| Formula | Space group | Method | Result |
|---|---|---|---|
| strontium calcium uranium sulfide Sr2CaUS6 | P2_1/c | HSE | computed E_g (direct) 2.36 eV; computed SOC-corrected band gap 2.11 eV; computed direct gap E_g,dir with spin-orbit coupling included 2.11 eV |
| Li-Sc-Pd-Al compound LiScPdAl | F-43m | r²SCAN | reflectance at a wavelength of 450 nm 55 %; reflectance at a wavelength of 550 nm 41 %; reflectance at a wavelength of 633 nm 52 %; reflectance at a wavelength of 650 nm 53 % |
| calcium bismuth selenide CaBi2Se4 | R-3m | r2SCAN+rVV10 | Bader volume averaged over Ca sites 13.8 Å³; Bader volume averaged over Bi sites 24.2 Å³; Bader volume averaged over Se sites 34.0 Å³ |
| CaPaMo2O8 | I-4 | r2SCAN+U | mean net atomic charge of Ca from Bader analysis 1.62 e; mean net atomic charge of Pa from Bader analysis 3.02 e; mean net atomic charge of Mo from Bader analysis 2.46 e; mean net atomic charge of O from Bader analysis -1.19 e |
| calcium silver zinc germanide Ca2AgZn4Ge3 | P-4m2 | r²SCAN | resistivity × MFP, worst axis 47.2 ×10⁻¹⁶ Ω m² |
| Fe12SiB5 | Immm | r²SCAN | N_3d(E_F) of Fe in states/(eV·Fe atom) 0.72; N_3p(E_F) of Si in states/(eV·Si atom) 0.24; N_2p(E_F) of B in states/(eV·B atom) 0.18 |
| C16H11BrI2Te | P-1 | r2SCAN+rVV10 | 2p-projected electron count per C site in the occupied bands 3.1; 1s-projected electron count per H site in the occupied bands 0.7; DOS-weighted average of E − E_VBM over occupied H 1s states -5.90 eV; 5s-projected electron count per Te site in the occupied bands 1.7; DOS-weighted average of E − E_VBM over occupied Te 5s states -11.02 eV; 5p-projected electron count per Te site in the occupied bands 3.2 |
| scandium zirconium nitride Sc4ZrN4 | I4/m | r²SCAN | DOS(E_F) 0.27 per eV per atom |